First-principles data

According to hybrid DFT (HSE06), rhombohedral lutetium indium oxide (LuInO3) [R3c] has an energy of formation of -2.62 eV per atom. According to PET-MAD-S 1.6 (machine-learned potential), tetragonal barium zirconium nitride (BaZrN2) [I-42d] has an energy of formation of -1.48 eV per atom. According to DFT (r2SCAN), orthorhombic hafnium niobium iron germanide (Hf2NbFe4Ge4) [Immm] (moments aligned ferromagnetically) has an energy of formation of -0.30 eV per atom. According to r2SCAN+D3(BJ), orthorhombic C2F6Br5SeTa [Cmc21] has an energy of formation of -1.40 eV per atom. According to DFT-PBEsol, monoclinic zirconium titanium boride (Zr2Ti2B3) [C2/m] has an energy of formation of -0.33 eV per atom. At the hybrid DFT (HSE06) level, tetragonal hafnium iron gold silicide (HfFeAuSi2) [I-4m2] shows an energy of formation of -0.09 eV per atom. According to LAK, AgCuIn [P-6m2] (remark: doubtful: it includes the strain energy of another functional's geometry) has an energy of formation of 0.14 eV per atom. At the DFT (r2SCAN) level, rhombohedral NbScCaBaO6 [R3] shows an energy of formation of -3.42 eV per atom. At the DFT-PBEsol level, triclinic zirconium tantalum platinum germanide (ZrTa3Pt2Ge4) [P1] (ordered P1 structure with 50% unlike-atom pairs) shows an energy of formation of -0.47 eV per atom. At the DFT (LDA) level, monoclinic Ti6CSe2 [C2/m] (remark: doubtful: it includes the strain energy of another functional's geometry) shows an energy of formation of -0.89 eV per atom. At the PET-OMAD-S (machine-learned potential) level, rhombohedral AlIn6N5Sb2 [R3m] shows an energy of formation of -0.01 eV per atom. At the DFT (LDA) level, AgBiTe2 [R-3m] (started as P-3m1) shows an energy of formation of -0.13 eV per atom. At the DFT-PBEsol level, trigonal lanthanum lutetium aluminum oxide (LaLuAl2O6) [P-3m1] shows an energy of formation of -3.23 eV per atom. According to hybrid DFT (HSE06), tetragonal ZnInAgSiTe4 [I-4] has an energy of formation of -0.16 eV per atom. At the DFT-PBEsol level, K6Na6BiAs3 [Cm] shows an energy of formation of -0.36 eV per atom. At the MACE-MPA-0 (machine-learned potential) level, trigonal NbHf2S5Te [P3m1] (remark: doubtful: it includes the strain energy of another functional's geometry) shows an energy of formation of -1.20 eV per atom. According to MACE-MPA-0 (machine-learned potential), trigonal Nb3TiSi2Sn2 [P-3m1] (ordered P-3m1 structure with 20% unlike-atom pairs) has an energy of formation of -0.26 eV per atom. At the RPA@r2SCAN level, tetragonal AlNaSiO4 [I-4] (remark: doubtful: it includes the strain energy of another functional's geometry) shows an energy of formation of -3.05 eV per atom. Measurements on AlNaSiO4 (nepheline, P63) find a formation enthalpy of -504 kcal/mol, or -3.122 eV/atom (298 K). At the DFT (LDA) level, tetragonal Sc2FeAl4Sn2 intermetallic [I4/mmm] shows an energy of formation of -0.52 eV per atom. According to DFT (LDA), Mg2HgSe3 [C2/m] (remark: doubtful: it includes the strain energy of another functional's geometry) has an energy of formation of -0.94 eV per atom. According to vdW-DF2, BaHfAs2 [P63/mmc] has an energy of formation of -1.06 eV per atom. According to hybrid DFT (HSE06), tetragonal Cu2RhAl3 intermetallic [P4/mmm] (remark: doubtful: it includes the strain energy of another functional's geometry) has an energy of formation of -0.59 eV per atom. At the DFT-PBEsol level, KBaMo6S6 [P-6] shows an energy of formation of -0.94 eV per atom. According to DFT-PBEsol, rock-salt lead polonide has an energy of formation of -0.23 eV per atom.